Computed values

When the (11-20) surface of Hf4C2AsSe (P-6m2) (d_slab = 8.5 Å) is calculated with DFT (PBEsol), the specific surface energy is 2.34 J m⁻². When the (100) surface of Be2Zn3SSe4 (I-4m2) (d_slab = 5.7 Å) is calculated with r2SCAN+rVV10, the specific surface energy is 0.62 J m⁻². When the (101) surface of RbSrCl2Br (P4/mbm) (d_slab = 7.0 Å) is calculated with DFT (PBEsol) (remark: doubtful: the cells may differ in a second way, such as a distortion that only some of them made, so their differences needn't come from the stated change), the specific surface energy is 0.18 J m⁻². We ran DFT (r2SCAN) on the (100) surface of ScPdAuAg (I-4m2) (6.0 Å film) and found that its specific surface energy is 1.46 J m⁻².